First-principles data

1. warwickite-type MgGaO(BO3), neutral vacancy on the O sublattice (V_O), oxygen chemical potential at its upper limit: DFT (r2SCAN) defect formation energy 5.68 eV